Computed values

When Mg2SnS4 (P-3m1) is calculated with r²SCAN, the bulk elastic modulus is 55 GPa.
We ran OFR2 on W₂CoCuAl₄ (R-3m) (on the lattice of Ti2CoCuAl4) and found that its mean density of states in a window of roughly ±0.2 eV centred on EF is 0.717 states/eV per atom.
We ran PET-MAD-S 1.6 (machine-learned potential) on HgCd₄SSe₄ (R3m) and found that its lowest optical phonon frequency at Γ (imaginary shown as negative) is 19.73 cm^-1.
When CsAlS₂ (R-3m) is calculated with WC (remark: doubtful: it includes the strain energy of another functional's geometry), the formation enthalpy is -1.30 eV/atom.
We ran GGA-PBEsol on PtCu₃ (P4/nmm) (-1.2% biaxial strain in the (001) plane) and found that its cell volume per atom is 12.3 Å3/atom.
We ran SevenNet-0 (machine-learned potential) on MnRu₂PtNi₄ (P4/mmm) and found that its cell volume per atom is 12.3 Å3/atom.
We ran GGA-PBEsol on Li₃AsSSe₃ (Amm2) (Cm order with 42% unlike pairs) and found that its cell volume per atom is 22.8 Å3/atom.
When C₄O₂Se₄ (P2₁/c) is calculated with B3LYP, the computed Eg (direct) is 3.894 eV.